SrCu(CO3)2 in P-1, #2 by r2SCAN+U -> mean Bader charge (Sr) 1.71 e, mean Bader charge (Cu) 1.33 e, mean Bader charge (C) 2.36 e, mean Bader charge (O) -1.29 e
Ti2OsPdSb2 in I-42d, #122 by r²SCAN -> distance to the next valence band 0.00 eV
YRuAl in Pbcm, #57 by r²SCAN -> field gradient Vzz (Al) -2.81 ×10²¹ V/m², field gradient's asymmetry (Al) 0.43, quadrupole coupling size (Al) 9.97 MHz, highest NQR line (Al) 2.89 MHz
Rb2TiBr2Cl4 in I4/mmm, #139 by r2SCAN+rVV10 -> field gradient Vzz (Cl) 7.28 ×10²¹ V/m², field gradient's asymmetry (Cl) 0.07, quadrupole coupling size (Cl) 14.4 MHz, highest NQR line (Cl) 7.20 MHz